LaYScAlO6 [R3], +0.8% biaxial strain in the (10-10) plane by r2SCAN meta-GGA (remark: doubtful) => conduction-band effective mass 2.24 mₑ